First-principles data

crystal, symmetry, case, method, result
cubic WOs2Al, Fm-3m, "Si(Al) center, on 1 of 8 sublattice sites", PBE, mean density of states in a window of roughly ±0.4 eV centred on EF 0.588 states/eV per atom
hexagonal WMo2C3, P-6m2, "N(i)^0 center, 24-atom supercell", LDA, mean density of states in a window of roughly ±0.4 eV centred on EF 0.189 states/eV per atom
rhombohedral RuCuAl4, R-3m, "Zn(Al) center (10-fold site), 6.25% Zn doping", PBEsol, mean density of states in a window of roughly ±0.4 eV centred on EF 0.393 states/eV per atom
rhombohedral ZrTa4C5, R-3m, "B(C) center (site 3 of 3), 5% B doping", PBE, mean density of states in a window of roughly ±0.4 eV centred on EF 0.290 states/eV per atom
tetragonal indium monobismuthide, P4/nmm, "Zn(In) center, on 1 of 16 sublattice sites", rev-vdW-DF2, mean density of states in a window of roughly ±0.4 eV centred on EF 0.401 states/eV per atom
trigonal TaNbC2, P3m1, "Ta(Nb)^0 center, 36-atom supercell", PBEsol, mean density of states in a window of roughly ±0.4 eV centred on EF 0.744 states/eV per atom
cubic Laves phase HfFe2, -, -, SCAN, mean density of states in a window of roughly ±0.4 eV centred on EF 0.526 states/eV per atom; DOS spin polarization near EF -8.57 %; maximum local spin moment 2.241 Bohr magnetons
monoclinic WTaSTe3, Pm, -, WC, mean density of states in a window of roughly ±0.4 eV centred on EF 0.448 states/eV per atom